Q: What does SCAN+rVV10 give for Ir-site Rh in IrMo3 in Pm-3n, cubic (1 in 8)?
A: The ΔE_sub is 0.63 eV.

Q: What does rMS-RPBEl give for the (11-20) surface of GaNiV in P63/mmc, hexagonal (8.2 Å film)?
A: The electronic DOS in a window of about ±0.2 eV centered on the Fermi energy is 0.753 states/eV per atom.

Q: What does HSEsol give for SSeZr2 in Imma, orthorhombic?
A: The electronic DOS in a window of about ±0.4 eV centered on the Fermi energy is 0.436 states/eV per atom.

Q: What does r²SCAN give for the (10-10) surface of BaSr in P-3m1, trigonal (3.7 Å film) (remark: doubtful)?
A: The electronic DOS in a window of about ±0.2 eV centered on the Fermi energy is 2.131 states/eV per atom.

Task: estimate the SCAN+rVV10 result for a sheet of PtPdTe3S (remark: doubtful).
Answer: E_vac − E_F 4.30 eV

Task: estimate the HISS result for CoCu2Ni in P-6m2, hexagonal (remark: doubtful: the cells may be in different spin or electronic states, so their differences needn't come from the stated change).
Answer: net magnetization 0.59 μB per atom

Q: What does HSE give for a neutral vacancy on the N sublattice (site 1 of 5) in CHf8N7 in P2/m, monoclinic (32-atom cell)?
A: The electronic DOS in a window of about ±0.4 eV centered on the Fermi energy is 0.195 states/eV per atom.

Task: estimate the r²SCAN result for the (100) surface of BiTi2 in I4/mmm, tetragonal (8.1 Å film).
Answer: mean distance to the closest neighbouring atom 2.835 Å, slab thickness between the outermost nuclei 7.054 Å and shortest interatomic distance 2.718 Å

Q: What does HSE06+D3(BJ) give for a nanosheet of MoS3SeW in C2/m, monoclinic (1 layer) (remark: doubtful)?
A: The E_vac − E_CBM is 3.75 eV.

Task: estimate the r²SCAN result for AgCaSr in P-1, triclinic.
Answer: unit cell dimension a 4.392 Å, lattice constant b 6.981 Å, unit-cell edge length c 7.782 Å, mass density 3.667 g/cm^3, mean distance to the closest neighbouring atom 3.144 Å and average distance d_avg from Ag to the 8 nearest atoms 3.238 Å

Task: estimate the r²SCAN result for Se-site As in a sheet of SeTeZr (1 in 12) (remark: doubtful).
Answer: E_vac − E_F 5.44 eV

Task: estimate the GGA-PBEsol result for the (100) surface of Co5Ga2Mn in I4/mmm, tetragonal (6.0 Å film).
Answer: electronic DOS in a window of about ±0.2 eV centered on the Fermi energy 1.001 states/eV per atom, spin polarisation in the vicinity of the Fermi level -34.56 % and maximum local spin moment 3.215 Bohr magnetons